Calculated properties

Li2MgPt (space group Fm-3m), (111) surface / PBE / surface energy: 0.7 J/m2
molybdenum(VI) sulfide(001) surface (space group P2₁/m) / r2SCAN+rVV10 (remark: perhaps lowered by a distortion) / surface energy: 0.2 J/m2
Zn₂HfS₄(101̄1) surface (space group P3̄m1) / r2SCAN+rVV10 / surface energy: 0.5 J/m2
CaNi₂As₂(103) surface (space group I4/mmm), nonmagnetic calculation / PBE / surface energy: 0.6 J/m2
Ru2TiSi (space group Fm-3m), (331) surface / r2SCAN+rVV10 / surface energy: 3.4 J/m2
NbPSe (space group Immm), (011) surface / PBE / surface energy: 0.3 J/m2
KRh₂Ge₂(001) surface (space group I4/mmm), alt. termination / r²SCAN / surface energy: 0.5 J/m2